Simulation summary

GGA-PBEsol predicts that Ba2Au3P3 (space group Immm) has a formation enthalpy of -0.63 eV atom⁻¹.
r2SCAN+SOC gives Sn3PtSSe7 (space group Cm) (remark: doubtful: it includes the strain energy of another functional's geometry) a formation enthalpy of -0.43 eV atom⁻¹.
revTPSS gives Ta3WCN2 (space group Imm2) (remark: doubtful: it includes the strain energy of another functional's geometry) a formation enthalpy of -0.70 eV atom⁻¹.
GGA-PBEsol predicts that CaTi2O5 (space group P-1) has a formation enthalpy of -3.19 eV atom⁻¹.
HSE06 predicts that Ag2MnI6 (space group Fm-3m) (remark: doubtful: it includes the strain energy of another functional's geometry) has a formation enthalpy of -0.11 eV atom⁻¹.
BEEF-vdW gives FeGaSi (space group C2/m) (remark: doubtful: it includes the strain energy of another functional's geometry) a formation enthalpy of -0.11 eV atom⁻¹.
RPA@r2SCAN predicts that TiSi2C3 (space group Cmc21) has a formation enthalpy of -0.20 eV atom⁻¹.
PET-OMat-S (machine-learned potential) predicts that ReMoP2 (space group P6_3/mmc) has a formation enthalpy of -0.40 eV atom⁻¹.
LDA predicts that FeMnPtAu5 (space group Pmm2) (remark: doubtful: it includes the strain energy of another functional's geometry) has a formation enthalpy of 0.15 eV atom⁻¹.
PET-OMat-S (machine-learned potential) predicts that MgScAl6 (space group P4/mmm) has a formation enthalpy of -0.20 eV atom⁻¹.
GGA-PBEsol predicts that In2AlAs3 (space group P-3m1) has a formation enthalpy of -0.11 eV atom⁻¹.
MACE-MPA-0 (machine-learned potential) predicts that TaZnGa2 (space group P4/mmm) has a formation enthalpy of -0.11 eV atom⁻¹.